DFT results

[rev-vdW-DF2//r2SCAN+rVV10] clean W(110), reaction hexyne → C6H9* + H* (by C-H scission; hexyne = 3-hexyne), 1.13 nm² cell (remark: not checked against measurements): reaction energy to the adsorbed products relative to the separated reactants (annealed surface) = -4.57 eV